Calculated properties

formula & space group & theory & remark & energy relative to the composition-weighted average of BN and BP in their Fmm2 forms [meV/atom] \\
\hline
B$_4$P$_3$N & Imm2 & r²SCAN+rVV10 & doubtful: the cell and its end members may not have kept one structure & 188.8 \\